Pt(CH2CCH2) adsorbed on Pt(111) | optB88-vdW//rev-vdW-DF2 (remark: the same calculation in rev-vdW-DF2 missed its lab check) | energy of formation from Pt(s), CH4(g) and H2(g) 3.17 eV
antiparallel bilayer of GaSe-type AlS on PtS2 in AbC AccA stacking, anion positions in capital letters, lowest plane first, strained to remove the lattice mismatch | DFT (LDA) (remark: not checked against measurements) | spacing of the atomic planes bounding the van der Waals gap 2.857 Å | electrostatic potential offset between vacuum plateaus (top minus bottom) 300.4 mV | rigid-layer shear (C) mode frequency 24.0 cm-1 | rigid-layer LBM frequency 35.2 cm-1
amorphous indium-zinc oxide (1:2 In:Zn), O atom (bonded to 4 In; 3.38 Å from the defect) at interstitial H (charge -1; as a hydroxyl; nearest metals In at 2.4 Å, Zn at 2.5 Å, Zn at 2.5 Å, In at 2.6 Å and Zn at 3.4 Å) | HSE06 on r2SCAN geometries (remark: such values missed their lab check; a learned potential made the glass; it may ionize in a larger cell; metals trap two of the electrons, and in HSE06 such forms are almost never as stable as charge +1) | ¹⁷O quadrupole coupling constant (C_Q) 1.90 MHz
bare Mo(110), C atom (bonded to H and 2 C, and to 2 Mo of the surface; one of 3 alike) of intact adsorbed MgCp2, coverage 0.89 per nm² | PBEsol ΔSCF on r2SCAN+rVV10 geometries (remark: not checked against measurements; partly dissociated, with a bond stretched by over 18%) | core-level C 1s binding-energy shift (relative to C bonded to H, 2 C and Mg in gaseous MgCp2, after adding the adsorbate-free surface's work function) -1.06 eV
TMS-functionalized α-cristobalite SiO2(101) with 2.4 O-TMS and 2.4 OH per nm², Hf atom (in a molecule with no bond to the surface; bonded to 4 N) of intact adsorbed Hf(NEt2)4, coverage 0.61 × 10¹⁴ cm⁻² | PBEsol ΔSCF on r2SCAN+rVV10 geometries (remark: its lab check passed, but had no case like this; one of several forms of this termination; its calibration, in a metal, may not carry over; less sure for a transition metal in a compound) | Hf 4f7/2 binding energy (referenced to the vacuum level of the adsorbate-free surface, calibrated to one measured line) 19.15 eV
amorphous In-Ga-Zn oxide (In:Ga:Zn = 1:1:4), Zn atom (bonded to 4 O; 2.86 Å from the defect) at an O vacancy with one H 4.2 Å away (charge -1; as H on metal; the missing O was bonded to 4 Zn; the metals nearest to the vacant site are Zn at 1.5 Å, Zn at 1.7 Å, In at 2.1 Å, Zn at 2.7 Å and Zn at 3.3 Å) | LAK on r2SCAN geometries (remark: such values missed their lab check; a learned potential made the glass; it may ionize in a larger cell; metals trap two of the electrons, and in HSE06 such forms are almost never as stable as charge +1; the sign means little, as η is near 1) | ⁶⁷Zn NQCC (C_Q) 24.3 MHz
NH2-functionalized Si(100)-(2×1) with one NH2/H pair on each dimer, identically oriented throughout the row, reaction N-H* + Sn(NMe2)4 → N-Sn(NMe2)3* + HNMe2 (first ligand exchange), calculated in a cell of 1.18 square nanometers | HSE06-D3(BJ)//r2SCAN+rVV10 with a ωB97M-V cluster correction (remark: not checked against measurements) | pre-reaction adsorption energy (negative = energetically favorable) -0.92 eV | final-state energy with the by-product desorbed, referenced to the isolated reactants -0.67 eV | reaction energy from isolated reactants to adsorbed products (before desorption) -0.85 eV | ΔE_des (gaseous product) 0.18 eV
Ru on the Ti site at the (113) twin boundary in C54 TiSi2, one solute atom per 0.72 nm², Miller indices for the setting with short a, intermediate b and long c | DFT-PBEsol (remark: not checked against measurements) | segregation energy at the most stable site, relative to a substitutional site in bulk TiSi2 (negative = favorable segregation) -1.00 eV
amorphous oxide with a metal composition of In:Ga:Zn = 2:1:1, In atom (bonded to 6 O; to 5 O without the defect; 3.57 Å from the defect) at an O vacancy with one H 2.6 Å away (charge -1; as H on metal; the missing O was bonded to 2 In and 2 Zn; the metals nearest to the vacant site are Zn at 1.6 Å, In at 1.9 Å, In at 2.1 Å, Zn at 2.5 Å and Zn at 3.5 Å) | DFT-r2SCAN (remark: such values missed their lab check, which had only other elements; a learned potential made the glass; metals trap two of the electrons, and in HSE06 such forms are almost never as stable as charge +1; the sign means little, as η is near 1) | indium-115 quadrupolar coupling C_Q 124 MHz | quadrupolar asymmetry 0.94
monoclinic ZrO2 [P21/c], Nb-for-Zr substitution neighboring a Ge-for-Zr substitution (Nb(Zr)–Ge(Zr)), charge state -2, total spin 1/2, approximate point group C1 | r2SCAN on HSE06 geometries | total spin population on the Ge atoms 0.00 electrons | total spin population on the Nb atoms 0.72 electrons | total spin population on the O atoms 0.20 electrons | total spin population on the Zr atoms 0.08 electrons
bare α-Al2O3(0001), reaction SiH(NMe2)3 → SiH(NMe2)2* + NMe2* (dissociative adsorption), calculated in a cell of 1.37 square nanometers | r2SCAN+rVV10 | ΔZPE‡ relative to the adsorbed pre-reaction complex -0.02 eV | zero-point energy correction to the transition-state energy relative to the separated reactants 0.01 eV | ZPE correction to E_ads (before reaction) 0.04 eV
Ga7AlAs8 [F-43m], Zn on Ga's site, an ordered alloy, on the 24g site with 4 As neighbours at a mean 2.46 Å, with the pure elements as reservoirs | r2SCAN with HSE06 band edges (remark: not checked against measurements) | formation energy with the Fermi level at midgap 0.32 eV | energetically most favorable charge state, Fermi level halfway between VBM and CBM -1 e
a-Si3N4 with 4.3 NH2/nm² and 4.3 NH/nm², etch step (*N)2(*NH)SiF + HF(g) + HF(g) → (*N)(*NH)SiF2 + *NH + HF(g) (HF breaking the Si-N back bond (to *N), with a second HF as the proton's relay), reacting Si: initial d(Si-F) = 1.61 Å, d(Si-N) = 1.70, 1.78, 1.82 Å, 1.78 Å bond broken, 1.16 nm² supercell | HSE06-D3(BJ)//r2SCAN+rVV10 (remark: r2SCAN+rVV10 missed its lab check on barriers; a higher saddle may lie on the way; its edge-sharing tetrahedra may be unusually reactive; one patch of a glass that a learned potential made; one site of one small amorphous model; the surface is metastable, as it has a lower form) | relative TS energy (separated reactants = 0) 0.02 eV | backward activation energy Ea,b (adsorbed products as reference) 1.86 eV
wurtzite CdSe [P63mc], interstitial Au, with the pure elements as reservoirs | rev-vdW-DF2 with HSE06 band edges (remark: a lower state may be missing; not checked against measurements) | formation energy with the Fermi level at midgap 1.11 eV | energetically most favorable charge state, Fermi level halfway between VBM and CBM 1 e
C [Fd-3m], Cd on C's site, net spin 1 μB at charge -1 and 0 μB at charge -2 | DFT-HSE06 (remark: such values missed their lab check) | lattice relaxation energy in charge state -1, starting from the relaxed structure of charge state -2 0.11 eV | Huang–Rhys S of the final charge state -1 after a vertical transition at the geometry of charge state -2 2.0 | effective phonon energy ħΩ in charge state -1, along the -1/-2 configuration coordinate 53 meV | lattice relaxation energy in charge state -2, starting from the relaxed structure of charge state -1 0.11 eV | Huang–Rhys S of the final charge state -2 after a vertical transition at the geometry of charge state -1 2.0 | effective phonon energy ħΩ in charge state -2, along the -1/-2 configuration coordinate 53 meV
hexagonal GaN, Ca-for-Ga substitution neighboring an Al-for-Ga substitution (Ca(Ga)–Al(Ga)), q = +1, S = 1, approximate C1 symmetry | r2SCAN on HSE06 geometries | total spin population on the Al atoms 0.00 electrons | total spin population on the Ca atoms 0.07 electrons | total spin population on the Ga atoms -0.06 electrons | total spin population on the N atoms 1.99 electrons
amorphous InGaZnO4 (cooled at 3 K/ps), O atom (neighbours Ga at 1.79 Å (which has 4 O), Zn at 1.90 Å (4 O), In at 2.15 Å (6 O)), defect-free, quenched sample 5, 1 eV broadening, energy scale calibrated to ZnO's measured peak | r2SCAN with half a core hole (remark: not checked against measurements; a learned potential made the glass) | peak absorption cross section at the oxygen K edge (1st peak out of 2) 1.08 Mb | cross section at the 2nd of 2 maxima in the O K-edge NEXAFS 1.28 Mb
RuTi [Pm-3m], Mn on Ti's site | DFT-r2SCAN | partial charge on manganese from Bader analysis 0.61 e | Mn magnetic moment 3.86 μ_B | relaxation volume -0.7 Å³ | shortest Mn-Ru interatomic distance 2.69 Å | shortest Mn-Ti interatomic distance 3.01 Å
ZrSSe(S-Zr-Se)/ZrS2 on sliding AbC AcB → AbC BaC, ZrSSe on top and its atoms listed from the bottom, anion positions in capital letters, lowest plane first, strained to remove the lattice mismatch | r2SCAN+rVV10 (remark: not checked against measurements) | interlayer binding energy per area in AbC BaC stacking 15.96 meV/Å^2 | energy barrier for layer sliding, leaving AbC BaC stacking 12.47 meV per unit cell | area-normalized sliding barrier from AbC BaC stacking 1.049 meV/Å^2 | energy barrier for layer sliding, leaving AbC AcB stacking 11.65 meV per unit cell | interlayer shear strength τs out of AbC BaC stacking 243 MPa
aqueous conversion of [Ru(HO2)3(H2O)3]⁺ (distorted octahedral, singlet, ligand bound by 3 O, protonated at O ×3) to [Ru(HO2)3(H2O)3]⁺ (octahedral, triplet, ligand bound by 3 O, protonated at O ×3), ligand, in any protonation state: peroxide | ωB97M-V/SMD//B3LYP-D4 with no outer waters (remark: not checked against measurements; a structure keeps a stray imaginary mode) | standard Gibbs energy difference (products − reactants) at 25 °C 18.2 kJ mol⁻¹
NbN [P-6m2], Y-for-Nb substitution (Y(Nb)) | RPBE on r2SCAN geometries (remark: not checked against measurements) | dissolution energy of Y with elemental bulk Y and Nb as reference states 1.23 eV
the gas-phase silylation Ti(CH3)Cl3 + SiH2Cl2 → Ti(SiHCl2)(CH3)Cl2 + HCl | transition-state theory with Eckart tunneling on ωB97M-V//ωB97X-D3(BJ) (remark: not checked against measurements) | log10 of the high-pressure-limit rate constant (cm³ molecule⁻¹ s⁻¹) at 100 °C -42.0 | log10 of the high-pressure-limit rate constant (cm³ molecule⁻¹ s⁻¹) at 200 °C -36.3 | log10 of the high-pressure-limit rate constant (cm³ molecule⁻¹ s⁻¹) at 300 °C -32.6 | log10 of the high-pressure-limit rate constant (cm³ molecule⁻¹ s⁻¹) at 400 °C -29.9
amorphous indium-zinc oxide (1:5 In:Zn), O atom (bonded to 1 In and 3 Zn; 3.49 Å from the defect) at interstitial H (charge -1; as H on metal; nearest metals Zn at 1.7 Å, Zn at 1.7 Å, Zn at 2.9 Å, Zn at 3.1 Å and Zn at 3.2 Å) | DFT-r2SCAN (remark: such values missed their lab check; a learned potential made the glass; usually not the lowest form at this charge) | ¹⁷O quadrupole coupling constant (C_Q) -2.42 MHz | quadrupolar asymmetry 0.34
amorphous oxide with a metal composition of In:Ga:Zn = 2:1:3, O atom (bonded to 2 In, 1 Ga and 1 Zn at 1.83 to 2.35 Å), quenched, defect-free, sample ID 7 | LAK on r2SCAN geometries (remark: such values missed their lab check; a learned potential made the glass) | ¹⁷O quadrupole coupling constant (C_Q) -2.72 MHz
AlRu [Pm-3m], antisite mixing between the sublattices, long-range order parameter S = 0.51 (S = 1 fully ordered, S = 0 fully random), ferromagnetic starting moments | r2SCAN on PBEsol geometries (remark: some moments ended antiparallel, which may not be the lowest order; this functional tends to overestimate metals' moments; relaxed without spin) | average local moment magnitude 0.06 μ_B | largest absolute magnetic moment on any atom 1.53 μ_B
V_O in amorphous In-Ga-Zn-O (In:Ga:Zn = 2:3:1 at. ratio) | DD-PBE0 (remark: a learned potential made the glass; not checked against measurements) | standard deviation across samples of the long-range diffusion barrier starting from the lowest-energy site, charge +2 0.25 eV
diffusion of the Al vacancy along the coincidence interface of Al-terminated θ-CuAl2(001) with Ta-terminated WC-type TaN(0001), coincidence-site match of 3:15 surface cells, θ = 15°, TaN strain 0.1%, -3.7% | DFT-r2SCAN (remark: this method missed its lab check; an idealized interface) | energy change on moving the defect from bulk CuAl2 to the boundary (negative if energetically favourable) -0.96 eV
polar orthorhombic (Pca21) Hf0.5Zr0.5O2 with Sr on 3.12% of the cation sites, compensating vacancies on 1.56% of the O sites and uncompensated vacancies on 1.56% of the O sites, stress-free, one quasi-random Zr16Hf15SrO62 cell, uniform polarization reversal through the tetragonal structure | DFT (LDA) (remark: the same calculation in r2SCAN+rVV10 missed its lab check; real films switch at far lower fields) | forward intrinsic coercive field (maximum-slope estimate from the switching path) 8.6 MV/cm | Ec,int from the path's maximum slope, backward direction 7.4 MV/cm
Ta2N [P-3m1], freestanding 3.92-nm-thick (0001)-oriented thin film, 24 atomic layers thick, terminated on each side by Ta 1.26 Å above the next N plane before relaxation, current in the [1-100] direction at 300 K | RPBE on rescaled r2SCAN geometries (remark: not checked against measurements) | Sharvin conductance per unit width 25.7 G₀/nm | ballistic electrical conductance divided by cross-section area 0.503 ×10¹⁵ S/m² | ballistic conductance per unit area relative to bulk 0.738 | bulk-normalized conductivity (CRTA, same τ as bulk) 0.599
ZnMgSe2 [P-4m2], Co interstitial (Co(i)), chemically ordered alloy | DD-RSH-CAM (remark: a lower state may be missing; this method missed its lab check on levels) | emission bandwidth at room temperature for hole capture by a center of charge +1 0.39 eV
3C-SiC(001)-2×1 with the rest of the surface covered by H, reaction SiH3Cl(g) → SiH3* + Cl* (dissociative adsorption) at the two atoms of one dimer (bare Si and bare Si), cell cross-section 1.52 nm² parallel to the surface | r2SCAN+rVV10 | ΔZPE_ads before reaction 0.04 eV | ZPE correction to the reaction energy, separated reactants → product 0.07 eV
wurtzite ZnO [P63mc], Pd-for-Zn substitution (Pd(Zn)), most stable geometry for each charge state | DD-r2SCAN (remark: not checked against measurements) | lowest eigenvalue of the elastic dipole tensor in charge state -1, with the Fermi level at the VBM (positive for lattice expansion) 4.2 eV | second-largest principal value of the elastic dipole tensor Pij at q = -1 with the Fermi level at the valence band edge (positive sign for expansion) 5.0 eV | largest principal elastic dipole component, q = -1, Fermi level referenced to and set at the VBM (positive sign for lattice dilation) 8.4 eV